Q: What does PBEsol+D3(BJ) give for BAl2InN3P (Amm2) (remark: doubtful: it includes the strain energy of another functional's geometry)?
A: The ΔH_mix relative to BAl3N3P (Amm2) and BIn3N3P (Amm2) is -14.85 meV per atom.